tetragonal Ag2 Al1 Mg1 Te4 in #82 by r2SCAN+rVV10 => electronic density of states N(EF) with SO coupling 0.74 per eV per atom
manganoblödite (Na2Mn(SO4)2·4H2O) by r2SCAN+U => local magnetic moment on Mn 4.29 Bohr magnetons
monoclinic Cs1 I3 Ti1 in #15 by r2SCAN+U+rVV10 => single-crystal elastic constant C11 30.5 GPa, single-crystal elastic constant C12 10.6 GPa, single-crystal elastic constant C13 7.1 GPa, single-crystal elastic constant C22 30.5 GPa, single-crystal elastic constant C23 6.8 GPa, single-crystal elastic constant C33 30.9 GPa
VRhIr2 in Ama2 by DFT (r2SCAN) => computed Eg^SOC 0.00 eV